GaTi8N4 [I4/m, no. 87] by r²SCAN -> volume 12.5 Å³/atom
RuCrNb2 [Fm-3m, no. 225] by r²SCAN -> density of states within about 0.2 eV of the Fermi level 0.404 states/eV per atom
BiPbAu [P3m1, no. 156], ε_biax = +2% in the (0001) plane, all other strains zero by MS0 (remark: doubtful) -> energy relative to the unstrained cell 4.719 meV/atom
C22H2F10O2Se3 [P-1, no. 2] by MS1 (remark: doubtful) -> electron effective mass 6.38 m_e
PdRuSb [F-43m, no. 216] by PET-OMat-S (machine-learned potential) -> formation energy -0.04 eV/atom
In3Y4BN8 [P3m1] by HSE06 -> computed smallest direct gap 0.954 eV
LiNbO3-type zinc metagermanate [R3c, no. 161] by PBEsol -> electron effective mass 0.22 m_e
RhMn5 [Cmmm, no. 65] by PBEsol -> longitudinal speed of sound in a polycrystal 6.168 km/s, transverse speed of sound in a polycrystal 3.719 km/s, elastic Debye temperature 543.8 K
WAl2O6 [P-31m, no. 162] by PBEsol -> bulk modulus 257 GPa
SnZrSi4CGe5 [R3, no. 146] by PBEsol -> density of states within about 0.4 eV of the Fermi level 0.468 states/eV per atom
HfPdPb [F-43m] by PBEsol (remark: doubtful) -> static dielectric constant 26.1
CoSi4O10 [P4/ncc, no. 130] by DD-r²SCANH -> largest spin moment on one atom 2.404 μB